Calculated properties

[r2SCAN] MgGa₂O₄ in Pnma, no. 62, shear strain of +1.12% between the [100] and [010] directions: average nearest-neighbor distance = 1.976 angstrom, minimum first-shell distance around O = 1.909 angstrom, maximum first-shell bond length around oxygen = 2.332 angstrom
[PBEsol] Co₅Cu₂Ti₇ in P4/mmm, no. 123, same cell size and shape as Co₅Cu₂Al₇: average nearest-neighbor distance = 2.464 angstrom, avg. 1NN shell distance (Ti site) = 2.571 angstrom
[rev-vdW-DF2] NTe in Cmcm, no. 63 (remark: doubtful): average nearest-neighbor distance = 2.004 angstrom, unit-cell parameter c = 4.263 angstrom, mean distance d_avg of the 2 nearest atoms from the Te site = 2.096 angstrom
[r2SCAN] Cs₂MoI₃Br₃ in P3̄m1, no. 164, +2% (0001) biaxial strain, out-of-plane dimension fixed: average nearest-neighbor distance = 2.952 angstrom, minimum first-shell distance around I = 2.778 angstrom, maximum first-shell bond length around iodine = 2.778 angstrom
[r2SCAN] TaTi3C4 in Pm-3m, on the lattice of Hf3TaC4: average nearest-neighbor distance = 2.292 angstrom, mean distance d_avg of the 6 nearest atoms from the Ti site = 2.292 angstrom
[r2SCAN] Pd₅GeP in P4/mmm, no. 123, same cell size and shape as Pd₅SnP: average nearest-neighbor distance = 2.549 angstrom, mean distance d_avg of the 12 nearest atoms from the Ge site = 2.835 angstrom
[PBEsol] Fe₃Ir₃Co₈ in Cmmm, no. 65, uniaxial ε_[010] = +3%, ε⊥ = 0: average nearest-neighbor distance = 2.484 angstrom, minimum first-shell distance around Ir = 2.536 angstrom, maximum first-shell bond length around iridium = 2.675 angstrom
[HSE06] chalcopyrite CuGaSe₂ in I4̄2d, no. 122, shear strain of +1.2% between the [110] and [001] directions: average nearest-neighbor distance = 2.427 angstrom, minimum first-shell distance around Cu = 2.436 angstrom, maximum first-shell bond length around copper = 2.439 angstrom
[r2SCAN] CuZnGa2 in Cmcm, -3% biaxial strain in the (010) plane, other dimensions held: average nearest-neighbor distance = 2.453 angstrom, minimum first-shell distance around Cu = 2.453 angstrom, maximum first-shell bond length around copper = 2.623 angstrom
[r2SCAN] RaCrF₆ in R3̄m, no. 166, same cell size and shape as RaMoF₆: average nearest-neighbor distance = 1.979 angstrom, mean distance d_avg of the 6 nearest atoms from the Cr site = 1.843 angstrom
[PBEsol] K₂ZrF₆ in P6̄2m, no. 189, same cell size and shape as K₂UF₆: average nearest-neighbor distance = 2.269 angstrom, mean distance d_avg of the 9 nearest atoms from the Zr site = 2.227 angstrom
[r2SCAN] Sb₆GaP₄As₃ in R3m, no. 160, same cell size and shape as In₆GaP₄As₃: average nearest-neighbor distance = 2.662 angstrom, mean distance d_avg of the 4 nearest atoms from the Sb site = 2.733 angstrom
[r2SCAN] Zr₇W₆O₃₀ in P3, no. 143, same cell size and shape as Ti₇W₆O₃₀: average nearest-neighbor distance = 1.922 angstrom
[r2SCAN] Y₂Ni₈SiGe in Immm, no. 71, +2% (001) biaxial strain, out-of-plane dimension fixed: average nearest-neighbor distance = 2.453 angstrom, minimum first-shell distance around Ni = 2.378 angstrom, maximum first-shell bond length around nickel = 2.951 angstrom
[r2SCAN+D3(BJ)] NbW₃S₇Se in P3m1, no. 156, +1.5% (0001) biaxial strain, out-of-plane dimension fixed: average nearest-neighbor distance = 2.443 angstrom, minimum first-shell distance around S = 2.418 angstrom, maximum first-shell bond length around sulfur = 2.458 angstrom
[r2SCAN] Zr₃Bi₂As in Cmcm, no. 63, same cell size and shape as Zr₃Bi₂Sb: average nearest-neighbor distance = 2.871 angstrom, mean distance d_avg of the 7 nearest atoms from the As site = 2.913 angstrom
[HSE06] CaMn₃SiGe₃O₁₂ in R3̄, no. 148, same cell size and shape as CaCu₃SiGe₃O₁₂: average nearest-neighbor distance = 1.892 angstrom, mean distance d_avg of the 4 nearest atoms from the Mn site = 2.082 angstrom
[r2SCAN] BaBiCuTe3 in Cmcm, on the lattice of BaYCuTe3: average nearest-neighbor distance = 2.878 angstrom, mean distance d_avg of the 6 nearest atoms from the Bi site = 3.094 angstrom
[PBEsol] Er₆In₂N in Fm3̄m, no. 225, same cell size and shape as La₆In₂N: average nearest-neighbor distance = 2.669 angstrom, avg. 1NN shell distance (Er site) = 2.411 angstrom
[HSE06] Y3Ga2Al2N7 in R3m, on the lattice of Sc3Ga2Al2N7: average nearest-neighbor distance = 2.114 angstrom, mean distance d_avg of the 6 nearest atoms from the Y site = 2.255 angstrom
[r2SCAN] Au12Zn3Cu in Im-3m, +2.4% biaxial strain in the (001) plane, other dimensions held: average nearest-neighbor distance = 2.889 angstrom, minimum first-shell distance around Cu = 2.890 angstrom, maximum first-shell bond length around copper = 2.914 angstrom
[r2SCAN+D3(BJ)] Mg₄S₂I₃Br in Cm, no. 8, same cell size and shape as Mg₄Se₂I₃Br: average nearest-neighbor distance = 2.747 angstrom, mean distance d_avg of the 6 nearest atoms from the S site = 2.709 angstrom
[HSE06] Na₂SiSe₃ in P2₁/c, no. 14, same cell size and shape as Ag₂SiSe₃: average nearest-neighbor distance = 2.422 angstrom, mean distance d_avg of the 6 nearest atoms from the Na site = 2.988 angstrom
[r2SCAN] CrB₂ in R3̄m, no. 166, +2.4% (101̄0) biaxial strain, out-of-plane dimension fixed: average nearest-neighbor distance = 1.873 angstrom, minimum first-shell distance around Cr = 2.124 angstrom, maximum first-shell bond length around chromium = 2.268 angstrom